| compound | symmetry | system | functional | remark | result |
|---|---|---|---|---|---|
| amorphous form of Ga2O3 | - | O atom (bonded to 3 Ga; 2.58 Å from the defect) at an O vacancy holding two H (charge 0; as two H on metals; the missing O was bonded to 3 Ga; nearest metals Ga at 1.6 Å, Ga at 2.0 Å, Ga at 2.1 Å, Ga at 3.0 Å and Ga at 3.6 Å) | r²SCAN | not checked against measurements; a learned potential made the glass; with the core hole its sign may differ | initial-state O 1s binding-energy shift (relative to its element's mean in the defect-free film) 0.08 eV; initial-state O 1s binding-energy shift (relative to the same atom without the defect) 0.03 eV |
| CH3* on tmm-precovered Ru(10-15) (2.2 tmm/nm²) | - | 1.35 nm² cell, tmm: trimethylenemethane | rev-vdW-DF2 | this method missed its lab check on clean surfaces; the layer rearranges into a lower form than its reference; the layer has a lower arrangement that the search missed; the search may have missed a lower arrangement of the layer | adsorption energy (negative if bound) -2.44 eV; change in adsorption energy from the clean surface (positive if weaker) 0.19 eV |
| reaction Ni(iPr-dad)2* → Ni(CH3CH(CH3)NCHCHNC(CH3)CH3)(iPr-dad)* + H* on Ni/Si-terminated NiSi(010) (axes b < a < c) | - | iPr-dad: 1,4-diisopropyl-1,4-diazabutadiene | RPBE//rev-vdW-DF2 | this method puts whole depositions too far uphill; may include a sideways shift of the top layer, which this method favours | reaction energy (each species adsorbed separately) 0.80 eV |
| a-InGaO (In:Ga = 3:1) | - | O atom (bonded to 3 In; 2.56 Å from the defect) at an O vacancy (charge +2; the missing O was bonded to 4 In; nearest metals In at 2.2 Å, In at 2.4 Å, In at 2.7 Å, In at 2.7 Å and In at 3.3 Å) | r²SCAN | not checked against measurements; a learned potential made the glass; includes a lasting rearrangement of the glass; without the cell's charged background, about 0.2 eV higher per unit of positive charge; with the core hole its sign may differ | initial-state O 1s binding-energy shift (relative to its element's mean in the defect-free film) -0.29 eV; initial-state O 1s binding-energy shift (relative to the same atom without the defect) 0.17 eV |
| tin-doped GaAs (F-43m) with a dopant concentration of 3.4×10²⁰ atoms/cm³ (1.56% of the arsenic replaced) | - | periodic array of neutral dopants, at the undoped r2SCAN lattice, no spin-orbit coupling | LAK on r2SCAN geometries | not checked against measurements; its carriers are neither clearly free nor bound; the valence band edge is ill-defined | computed mean energy of the impurity band in the gap (above the valence band edge) 0.08 eV; computed bottom of the impurity band in the gap (above the valence band edge) 0.03 eV; computed top of the impurity band in the gap (above the valence band edge) 0.19 eV; filling of the impurity band in the gap 72 %; share on Sn of the impurity band in the gap 16 %; share on Sn's neighbors of the impurity band in the gap 14 % |
| grain boundary diffusion of Cu along the Σ3(112)[1-10] symmetric tilt boundary of fcc Ir | - | - | r²SCAN | this method missed its lab check | energy of the substitutional Cu above the most stable state of Cu there 0.00 eV; energy of the pair of substitutional Cu and a vacancy on Ir sites above the most stable state of Cu there 1.48 eV; energy of the Cu interstitial or interstitialcy above the most stable state of Cu there 2.41 eV |
| adsorbed CH3CH2CH2 on Si-terminated Mo5Si3(110) | - | - | rev-vdW-DF2 | this method missed its lab check | formation energy (against CH4(g) and H2(g)) 1.28 eV |
| niobium nitride NbN | Fm-3m, cubic | in compression along [100], other stresses relaxed | r²SCAN | in r2SCAN the structure is unstable, or nearly so, even before it's strained | volume change (at 12% compressive strain) -6.4 %; volume change (at 14% compressive strain) -6.9 %; volume change (at 16% compressive strain) -7.6 %; volume change (at 18% compressive strain) -7.2 %; volume change (at 20% compressive strain) -6.5 %; volume change (at 22% compressive strain) -5.7 % |
| θ-Al2O3 | C2/m, monoclinic | missing Al atom (v_Al), on the Al site with 4 O neighbours at a mean 1.77 Å, net spin 2 μB at charge -1 and 1 μB at charge -2, in a metastable form at charge -1 | DD-r2SCAN | such barriers missed their lab check, and real ones can be far lower | Marcus capture barrier (hole capture at charge -2) 0.19 eV |
| Ir adatom on Ag(110) | - | - | transition-state theory on PBEsol with r2SCAN+rVV10's prefactor | the same calculation in r2SCAN+rVV10 missed its lab check on barriers; the adatom is metastable, as it's lower once it enters or rearranges the surface; functionals disagree on its spin; the prefactor is assumed, and may be tenfold off | rate per path of exchange with a surface atom (25 °C) 1.5e+08 s⁻¹; rate per path of exchange with a surface atom (100 °C) 1.1e+09 s⁻¹; rate per path of exchange with a surface atom (250 °C) 1.1e+10 s⁻¹; rate per path of exchange with a surface atom (400 °C) 4e+10 s⁻¹ |
| Ru-Al compound Ru2Al3 | I4/mmm, tetragonal | Si diffusing by the vacancy mechanism, starting from Si on Ru's site and a vacancy of Ru, whose lowest pair has Si moved to Al's site | r²SCAN | - | Bader charge of Si (in the lowest state) 0.11 e; magnetic moment of Si (in the lowest state) 0 μB; relaxation volume (in the lowest state) 1.3 Å³; shortest Si-Ru distance (in the lowest state) 2.39 Å; shortest Si-Al distance (in the lowest state) 2.65 Å |
| gas-phase ligand exchange between AlHCl2 and BH3 to form AlH2Cl and BH2Cl | - | - | CCSD(T)//ωB97X-D3(BJ) | not checked against measurements | reaction enthalpy at 298 K 60.4 kJ/mol |
| Ag(C2H3O2)(OH)⁻ (aq) | - | linear, singlet, ligand bound by 1 carboxyl O; ligand, in any protonation state: acetate | ωB97M-V/SMD//B3LYP-D4 with no outer waters | - | HOMO energy -9.068 eV; LUMO energy (may be a diffuse state) 0.802 eV; continuum solvation energy -263.8 kJ/mol; dipole moment (about the center of mass) 6.36 D |
| GaAl7N8 | Cm | Pb on Ga's site, an ordered alloy | r²SCAN | - | distance from the Pb atom to its nearest neighbour, N (charge -1) 2.26 Å; displacement of the Pb atom from the lattice site (charge -1) 0.12 Å |
| reaction RhF6* → RhF5* + F* on Si-terminated MnP-type RhSi(011) (axes b < a < c) precovered with 10.1 F per nm² | - | 1.58 nm² cell | RPBE//rev-vdW-DF2 | the layer has a lower arrangement that the search missed; the saddle has no imaginary mode on a rigid slab; a structure isn't fully relaxed; the surface itself rearranges; the layer rearranges into a higher form than its reference, and a lower one may exist; may include a further rebuilding of the surface | energy of the transition state less that on the clean surface, both relative to the gas 1.67 eV |
| freestanding (110)-oriented nonpolar Pbcn Hf0.5Zr0.5O2 thin film with a thickness of 4 cation layers | - | indexed on a 5.0 × 5.7 × 5.2 Å cell, Hf and Zr in alternate planes, with 3 H2O taken up on each face per 39 Å² cell | PBEsol on r2SCAN+rVV10 geometries | not checked against measurements | energy of the crystal that it was cut from relative to the bulk monoclinic (P21/c) phase 146.6 meV per cation |